Simulation summary

Task: estimate the transition-state theory on r2SCAN+rVV10 result for the reaction RuO4 → RuO3* + O* at a full inhibitor layer of benzotriazole (bound by benzotriazole → C6H4N3* + ½ H2; 5.0 per nm²), less one molecule per cell, on clean (100)-oriented TiN surface (1.78 nm² supercell, gas pressure 10 Pa) (remark: not checked against measurements; from a constrained structure, not a true saddle; the rate leaves out the wait in a deeper state, so may be far too fast; the top may be a constrained point on the way into the layer; with estimated vibrations).
Answer: log k_b (base 10, backward reaction, s⁻¹) at 250 °C -34.3 and log10 of the reaction probability per surface collision at 250 °C -6.3

Q: What does transition-state theory on rev-vdW-DF2//r2SCAN+rVV10 give for the reaction MoOF4 → MoOF3* + F* on amorphous HfO2 with 6.7 OH/nm² (1.19 nm² supercell, gas pressure 10 Pa) (remark: this method missed its lab check on sticking probabilities; a higher saddle may lie on the way; one patch of a glass that a learned potential made; other bonds change too)?
A: The log k_b (base 10, backward reaction, s⁻¹) at 250 °C is 8.0.

Task: estimate the transition-state theory on HSE06-D3(BJ)//r2SCAN+rVV10 result for the reaction O-H* + Ru(acac)3 → O-Ru(acac)2* + Hacac (Ru(acac)3 = tris(acetylacetonato)ruthenium) at a full inhibitor layer of acetic acid (bound by AcOH + OH* → C2H3O2* + H2O; 0.7 per nm²) on methylated a-SiO2 (SiOCH model) with 2.8 Si-CH3 and 1.4 OH per nm² (1.45 nm² supercell, gas pressure 10 Pa) (remark: not checked against measurements; one patch of a glass that a learned potential made; the slab may have a lower form; with estimated vibrations).
Answer: log k_b (base 10, backward reaction, s⁻¹) at 250 °C 1.6, activation energy from the local Arrhenius slope for gaseous product desorption at 250 °C 1.18 eV, log10(k_des/s⁻¹) of the gaseous product at 250 °C 6.4 and log10 of the reaction probability per surface collision at 250 °C -22.6

Task: estimate the transition-state theory on r2SCAN+rVV10 result for the reaction [C2H3O2]* + AlMe2(OiPr) → Me* + [C2H3O2]AlMe(OiPr)* (AlMe2(OiPr) = isopropoxodimethylaluminium) at a full inhibitor layer of acetic acid (bound by AcOH → C2H3O2* + ½ H2; 6.7 per nm²) on clean Cu(111) (1.48 nm² supercell, gas pressure 10 Pa) (remark: not checked against measurements; a chelated product may be lower; from a constrained structure, not a true saddle; with estimated vibrations).
Answer: log k_b (base 10, backward reaction, s⁻¹) at 250 °C -4.6

Task: estimate the transition-state theory on r2SCAN+rVV10 result for the reaction HfI4 → HfI3* + I* at a full inhibitor layer of aniline (bound by aniline → C6H6N* + ½ H2; 1.9 per nm²) on clean Ru(0001) (1.57 nm² supercell, gas pressure 10 Pa) (remark: not checked against measurements; an unconfirmed saddle; the inhibitors move aside, over an unknown barrier; with estimated vibrations).
Answer: log k_b (base 10, backward reaction, s⁻¹) at 250 °C 11.9 and log10 of the reaction probability per surface collision at 250 °C 0.0

Task: estimate the transition-state theory on r2SCAN+rVV10 result for the reaction HfCp(NMe2)3 → C11H22HfN3* + H* (by C-H scission; HfCp(NMe2)3 = (cyclopentadienyl)tris(dimethylamido)hafnium) at a full inhibitor layer of 1-hexyne (bound by BuCCH → C6H9* + ½ H2; 5.4 per nm²), less one molecule per cell, on clean W(110) (1.48 nm² supercell, gas pressure 10 Pa) (remark: not checked against measurements; a product has no bond to the surface, and might desorb; an unconfirmed saddle; with estimated vibrations).
Answer: log k_b (base 10, backward reaction, s⁻¹) at 250 °C -3.1

Task: estimate the transition-state theory on r2SCAN+rVV10 result for the reaction C4H7O* → C3H7* + CO* at a full inhibitor layer of butanoic acid (bound by nPrCOOH → C4H7O* + O* + ½ H2; 3.9 per nm²) on clean Mo(110) (1.54 nm² supercell) (remark: this method missed its lab check on layers' densities and losses; the products may lie far above their lowest places).
Answer: log k_b (base 10, backward reaction, s⁻¹) at 250 °C 12.8

Q: What does transition-state theory on rev-vdW-DF2//r2SCAN+rVV10 give for the reaction C5HF6O2* + H2 → Hhfac + H* at a full inhibitor layer of hexafluoroacetylacetone (enol) (bound by Hhfac + OH* → C5HO2F6* + H2O; 2.7 per nm²) on amorphous Al2O3 with 7.2 OH/nm² (1.11 nm² supercell, gas pressure 10 Pa) (remark: r2SCAN+rVV10 missed its lab check on layers' densities and losses; one patch of a glass that a learned potential made; the slab has a lower form)?
A: The log k_b (base 10, backward reaction, s⁻¹) at 250 °C is 12.2 and the log10 of the reaction probability per surface collision at 250 °C is -19.5.

Q: What does transition-state theory on optB88-vdW//r2SCAN+rVV10 give for the reaction [C4H9O3P]H* + HfCl4 → [C4H9O3P]HfCl3* + HCl at a full inhibitor layer of butylphosphonic acid (bound by BuPO3H2 → PC4H10O3* + H*; 3.8 per nm²) on bare C54-TiSi2(001) (1.57 nm² cell, gas at 10 Pa) (remark: not checked against measurements; a chelated product may be lower; the slab has a lower form; with estimated vibrations)?
A: The log k_b (base 10, backward reaction, s⁻¹) at 250 °C is 12.1.

Q: What does transition-state theory on ωB97M-V//r2SCAN+rVV10 give for the reaction N-H* + TiBr4 → N-TiBr3* + HBr on a-Si3N4 with 4.3 NH2/nm² and 4.3 NH/nm² (1.16 nm² supercell, gas pressure 10 Pa) (remark: r2SCAN+rVV10 missed its lab check on sticking probabilities; its edge-sharing tetrahedra may be unusually reactive; one patch of a glass that a learned potential made; the adsorbed by-product has given its proton to another atom; the saddle may be that of another motion; the slab has a lower form)?
A: The log k_b (base 10, backward reaction, s⁻¹) at 250 °C is 7.0.

Task: estimate the transition-state theory on HSE06-D3(BJ)//r2SCAN+rVV10 result for the reaction [C4H9S]* + MoO2Cl2 → Cl* + [C4H9S]MoO2Cl at a full inhibitor layer of butanethiol (bound by BuSH + OH* → C4H9S* + H2O; 4.1 per nm²), less one molecule per cell, on OH-terminated a-WO3 (4.1 OH/nm²) as a model for tungsten native oxide (1.46 nm² supercell, gas pressure 10 Pa) (remark: not checked against measurements; from a constrained structure, not a true saddle; in the adsorbed product the ligand only bridges to the surface; one patch of a glass that a learned potential made; other bonds change too; with estimated vibrations).
Answer: log k_b (base 10, backward reaction, s⁻¹) at 400 °C 9.9

Task: estimate the transition-state theory on r2SCAN+rVV10 result for the reaction N-H* + MoOCl4 → N-MoOCl3* + HCl on AlN(0001) with 3/4 ML NH2 and 1/4 ML NH3 on the top-layer Al atoms (1.00 nm² supercell, gas pressure 10 Pa) (remark: this method missed its lab check on sticking probabilities; other bonds change too; the adsorbed by-product has given its proton to another atom; the polar slab has an unscreened field).
Answer: log k_b (base 10, backward reaction, s⁻¹) at 250 °C 3.6

Q: What does transition-state theory on optB88-vdW//r2SCAN+rVV10 give for the reaction CoCp2 → C10H9Co* + H* (by C-H scission; CoCp2 = bis(cyclopentadienyl)cobalt) at a full inhibitor layer of acetylacetone (enol) (bound by Hacac → C5H7O2* + ½ H2; 2.7 per nm²) on clean Co(0001) (1.47 nm² supercell, gas pressure 10 Pa) (remark: not checked against measurements; its electronic state is in doubt; the inhibitors move aside, over an unknown barrier; with estimated vibrations)?
A: The log k_b (base 10, backward reaction, s⁻¹) at 250 °C is -3.8.

Q: What does transition-state theory on r2SCAN+rVV10 give for the reaction MoCl5 → MoCl4* + Cl* at a full inhibitor layer of 3-hexyne (bound by hexyne + H* → C6H11*; 2.7 per nm²) on amorphous MoO3 with 4.1 OH per nm² (a model of molybdenum's native oxide) (1.46 nm² cell, gas at 10 Pa) (remark: not checked against measurements; a product has no bond to the surface, and might desorb; a surface atom is drawn up, over an unknown barrier; an unconfirmed saddle; may be too low, as electrons probably enter the slab's coarsely sampled conduction band; one patch of a glass that a learned potential made; with estimated vibrations)?
A: The log k_b (base 10, backward reaction, s⁻¹) at 400 °C is 7.6.

Q: What does transition-state theory on ωB97M-V//r2SCAN+rVV10 give for the reaction O-H* + MoOCl4 → O-MoOCl3* + HCl on amorphous Ta2O5 with 4.7 OH per nm² (1.27 nm² cell, gas at 10 Pa) (remark: r2SCAN+rVV10 missed its lab check on sticking probabilities; a lower path may exist; a proton moves first, over the path's highest saddle; one patch of a glass that a learned potential made; other bonds change too; the slab has a lower form)?
A: The log k_b (base 10, backward reaction, s⁻¹) at 250 °C is 5.7 and the log10 of the reaction probability per surface collision at 250 °C is 0.0.

Q: What does transition-state theory on optB88-vdW//r2SCAN+rVV10 give for the reaction HfI4 → HfI3* + I* on bare cubic TaN(100), distorted (1.54 nm² supercell, gas pressure 10 Pa) (remark: r2SCAN+rVV10 missed its lab check on sticking probabilities; its electronic state is in doubt; the ideal slab's distortion is peculiar to this cell; the product is barely a minimum)?
A: The log k_b (base 10, backward reaction, s⁻¹) at 250 °C is 11.9.